{"formula": "Al on In's site with added F near the interface of amorphous HfO2 on amorphous In2O3", "case": "6.7 Å into the amorphous In2O3 from interface 1", "xc": "HSE06", "remark": "one site in one model; a metastable level; the glass itself may hold the carrier; includes a wider rearrangement of the stack; this method missed its lab check", "Et − Ev (0/-1), a-In2O3 [eV]": 1.26}